Simulation summary

At the HSE06 ΔSCF on r²SCAN geometries level, an Os atom occupying a Si lattice site (Os_Si) in zinc-blende Si0.5Ge0.5 (an ordered alloy, charge 0, atom: Ge with 1 Os at 2.38 Å and 3 Si at 2.41 to 2.42 Å, 2.4 Å from the defect) (remark: such values missed their lab check; metastable, as the same atoms form a lower defect; one k-point can split like atoms by about 0.3 eV) shows a ΔE_B(Ge 2p) relative to the perfect crystal of -0.26 eV.

At the r²SCAN level, a Ga atom (bonded to 5 O; 3.96 Å from the defect) at an O vacancy with one H 2.8 Å away (charge -1; as H on metal; the missing O was bonded to 3 In; the metals nearest to the vacant site are In at 1.9 Å, In at 2.0 Å, In at 2.5 Å, In at 3.1 Å and In at 3.2 Å) in amorphous In-Ga-Zn oxide (In:Ga:Zn = 4:2:3) (remark: such values missed their lab check; a learned potential made the glass; metals trap two of the electrons, and in HSE06 such forms are almost never as stable as charge +1) shows a ⁷¹Ga C_Q of -20.5 MHz and an electric-field-gradient (EFG) asymmetry η of 0.81.

According to harmonic transition-state theory on RPBE//rev-vdW-DF2, the decomposition CH3C(CH)CH3* → CH3CCH3* + CH* on MoSi2(110) (tetragonal, Mo/Si-terminated) (remark: the barrier may be too low, as DFT didn't follow the whole path) has a log₁₀ of the forward rate constant k_f (s⁻¹) at 200 °C of 8.3, a log₁₀ of the forward rate constant k_f (s⁻¹) at 300 °C of 9.3, a log₁₀ of the forward rate constant k_f (s⁻¹) at 400 °C of 10.0 and a log10 of the backward rate constant in site⁻¹ s⁻¹ at 300 °C and unit coverages of 4.9.

At the r²SCAN level, Mg substitution for Ti at the (113) TB of C54 TiSi2 (1 solute atom per 0.72 nm², axes chosen with a < b < c) (remark: not checked against measurements) shows a segregation energy at the most stable site, relative to a substitutional site in bulk TiSi2 (negative = favorable segregation) of -1.37 eV.

According to LDA on PBEsol geometries, fluorine atoms randomly occupying copper lattice sites in Cu in Fm-3m (5.8 for every 100 atomic sites of the perfect crystal) (remark: many defects may have changed form on relaxing) has a g(E_F), electronic density of states per atom at the Fermi level of 0.29 states/(eV atom).

At the RPBE on rescaled r²SCAN geometries level, decohesion between adjacent (10-11) planes in MoP in P-6m2 (structure type: WC, bulk layer spacing at the cut: 1.75 Å, terminations of the two faces: Mo/P) (remark: not checked against measurements) shows a relaxed work of separation W_sep in the 1×1 surface cell (both surfaces combined) of 3.53 J m⁻², an unrelaxed cleavage energy (total for both faces) of 3.99 J m⁻² and a σ_max of the rigid traction–separation curve (estimated at the r²SCAN peak position) of 33.5 GPa.

According to HISS, a Na atom occupying a Ga lattice site (Na_Ga) in beta-Ga2O3 (Ga sublattice position coordinated by 6 O atoms, mean separation 2.00 Å, total spin magnetization 1 μB (charge state -1), 0 μB (charge state -2)) (remark: the host also self-traps holes; such values missed their lab check) has an E_em for hole capture at q = -2 (vertical, if radiative) of 0.72 eV and a vertical photoionization energy for hole emission from charge state -1 of 3.55 eV.

At the HSE level, Mn on Zr's site in monoclinic ZrO2 in P21/c (charge +1, spin 2, about C1 symmetry, nucleus: Zr with 7 O at 2.04 to 2.28 Å, 3.14 Å from the atom with the most spin) shows a N↑ − N↓ in the atom's Voronoi cell of 0.001 electrons and an atomic s spin population ρ_s (PAW sphere) of 0.002 electrons.

At the LAK on r²SCAN geometries level, an O atom (bonded to 3 In and 1 Zn at 1.96 to 2.30 Å) in a-In-Zn-O (cation ratio In:Zn = 2:1) (non-defective cell, melt-quench realization 5) (remark: such values missed their lab check; a learned potential made the glass; the sign means little, as η is near 1) shows a ¹⁷O quadrupole coupling C_Q (eQV_zz/h) of 1.59 MHz.

At the PBE0-D3(BJ)/SMD//B3LYP-D4 level, acid hydrolysis of the Ge–O bond in the GeO2 cluster model Ge(OH)3-OGe(OH)3 by aqueous H3O⁺ (with 6 extra explicit water molecules and 1 M etchant, via an associative route) (remark: this method missed its lab check; probably too high, as the hydronium must stay beside the bond) shows a complexation free energy at 25 °C (reactant complex minus separated reactants) of 10.1 kJ mol⁻¹, a free energy of the Ge–O bond-forming transition state TS1 relative to the isolated reactants at 25 °C of 40.8 kJ mol⁻¹, a ΔG for forming the first intermediate, an adduct, from the separate reactants at 25 °C of 30.1 kJ mol⁻¹, a relative Gibbs energy of TS2 (hydrogen transfer, 25 °C, separated reactants as zero) of 38.7 kJ mol⁻¹, a Gibbs free energy of the second intermediate (adduct) relative to the separated reactants at 25 °C of 37.9 kJ mol⁻¹ and a Gibbs energy ΔG of transition state 3 (hydrogen transfer step) with respect to infinitely separated reactants at 25 °C of 41.8 kJ mol⁻¹.

According to rev-vdW-DF2 on r²SCAN+rVV10 geometries, the reaction As-Se + HF → As-F + H-Se of one molecule with one As-Se bond in amorphous As2Se3 (at one 2.4 Å bond picked as typical, with the attacked As bonded to 3 Se, and the leaving Se to 2 As at an angle of 100° to the bond) (remark: the same calculation in r2SCAN+rVV10 missed its lab check on reaction energies; a learned potential made the glass) has an energy of the product minus that of the free molecule plus the empty glass of 0.43 eV.

At the r²SCAN level, a Cu–Zn defect pair (Cu_i–Zn_Al) in α-Al2O3 in R-3c (lowest-energy configuration for each charge state) (remark: not checked against measurements) shows a lowest eigenvalue of the elastic dipole tensor in charge state 0 (positive for lattice expansion) of 25.5 eV, a middle principal value of the elastic dipole tensor P_ij at q = 0 (positive = expands the crystal) of 25.5 eV and a largest eigenvalue of the defect force-dipole tensor at charge 0 (positive when the defect expands the lattice) of 26.5 eV.

At the PBEsol with a finer k-mesh on r²SCAN+rVV10 geometries level, a shorted capacitor of wurtzite Al0.67Sc0.33N (0001) between Ti-ended TiN(111) electrodes (8 cation planes thick, ordered alloy with zigzag chains of the rarer cation, rock-salt TiN strained to fit the film, single domain, with In in place of all the outermost cations at its top interface, at the top electrode) (remark: the same calculation in r2SCAN+rVV10 missed its lab check; the electrode is strained by up to 5.6%; an interface reacted; includes any change in the interface's bonding) shows a change in electron Schottky barrier height on polarization reversal (P away from minus toward the electrode) of 0.74 eV.

According to LAK on r²SCAN geometries, an O atom (neighbours Zn at 1.87 Å (which has 5 O), Zn at 1.94 Å (4 O), In at 2.19 Å (5 O), In at 2.32 Å (4 O); 4.29 Å from the defect) at an O vacancy holding one H (charge 0; as H on metal; the missing O was bonded to 2 In and 1 Zn; nearest metals Zn at 2.0 Å, In at 2.1 Å, In at 2.6 Å, Zn at 2.8 Å and Zn at 3.0 Å) in amorphous In-Zn oxide (In:Zn = 1:5) (remark: not checked against measurements; a learned potential made the glass; it may ionize in a larger cell; this form is never the stable one in HSE06) has an A_iso(¹⁷O) of -46.9 MHz, a smallest-magnitude principal value of the ¹⁷O hyperfine tensor of -38.1 MHz, a principal ¹⁷O HFCC (middle in magnitude) of -38.3 MHz and a ¹⁷O hyperfine tensor eigenvalue of greatest magnitude of -64.2 MHz.

According to GGA-PBEsol, La-doped antipolar orthorhombic Pbca HfO2 with 6.25% La on the cation sites and 1.56% charge-compensating O vacancies on the O sites (epitaxially strained to the (001) plane of the polar phase at 0% biaxial strain, in its own lowest-energy orientation, single Hf30La2O63 SQS) (remark: not checked against measurements) has a shortest pseudocubic lattice parameter of 5.044 Å, a middle pseudocubic lattice parameter of 5.078 Å and a longest pseudocubic axis of 5.259 Å.

At the harmonic transition-state theory on RPBE//rev-vdW-DF2 level, the reaction Si3H8* → SiH3SiH2* + SiH3* on Ni/Si-terminated NiSi(111) precovered with 1.9 (EtCp) per nm² (1.54 nm² cell) (remark: the barrier may be too high, as the path starts above the reactants' lowest state; the saddle has no imaginary mode on a rigid slab; an earlier saddle may be higher) shows a log10 of the backward rate constant in site⁻¹ s⁻¹ at 300 °C and unit coverages of -8.3 and a log10 of the unblocked reaction probability per gas-surface encounter at 300 °C (no blocking by the layer) of -17.7.